Calculated properties

Compound & Space group & Functional & Result \\
\hline
ZnRh5Fe2 & I4/mmm & r²SCAN & bulk modulus 218 GPa \\
BiGa2Au10 & P-1 & r²SCAN & volume 19 Å³ per atom \\
PuCr4Se8 & R-3m & HSE06 & theoretical gap of one spin 2.11 eV \\
NbNaK2O4 & I-4 & r2SCAN shifted to the HSE06 gap & refractive index at long wavelengths 1.69; electronic permittivity 2.84; refractive index at 589 nm 1.71; birefringence at long wavelengths 0.018; birefringence at 589 nm 0.019; Abbe number 40 \\
C8H15ClFNO4 & P-1 & r2SCAN+rVV10 & hole mass (at 10° from [110]) 10 m_e; hole mass (at 24° from [1−11]) 31 m_e; hole mass (at 18° from [1−1−1]) 43 m_e \\
Na2RbSbBr6 & R3 & r2SCAN+rVV10 & nearest neighbours (Sb–Br) 2.77 Å; nearest neighbours (Na–Br) 2.88 Å; nearest neighbours (Rb–Br) 3.31 Å \\
GaNi15Co4 & P4/mmm & r²SCAN & plasma frequency 5.22 eV; rms Fermi velocity 3.48 ×10⁵ m/s; resistivity times mean free path 9.05 ×10⁻¹⁶ Ω m²; lowest plasma frequency 4.63 eV; highest plasma frequency 5.50 eV; resistivity times mean free path along best axis 7.67 ×10⁻¹⁶ Ω m² \\
GaPt3Ac2Si4 & P-4m2 & r²SCAN & electrons per atom (filled shells, Ga 4s) 1.0; band centre from the Fermi level (filled shells, Ga 4s) -6.99 eV; electrons per atom (filled shells, Ga 4p) 2.1; band centre from the Fermi level (filled shells, Ga 4p) -4.56 eV; electrons per atom (filled shells, Si 3p) 2.7; band centre from the Fermi level (filled shells, Si 3p) -3.79 eV \\
Ca2IrAuC & P4/mmm & r²SCAN & elastic constant (C11) 136 GPa; elastic constant (C12) 25.7 GPa; elastic constant (C13) 27.8 GPa; elastic constant (C33) 445 GPa; elastic constant (C44) 22.0 GPa; elastic constant (C66) 29.0 GPa \\
Hg19Rb5 & I4/m & r²SCAN & electrons per atom (filled shells, Rb 4p) 6.0; band centre from the Fermi level (filled shells, Rb 4p) -12.64 eV; electrons per atom (filled shells, Hg 5d) 10; band centre from the Fermi level (filled shells, Hg 5d) -7.47 eV \\
Cs4BaP6O18 & P31c & r²SCAN & energy above hull 0.0 meV/atom; cohesive energy 5.17 eV/atom; density 3.58 g/cm³ \\
KIBr6 & P1 & r²SCAN & r2SCAN gap without the coupling 1.60 eV \\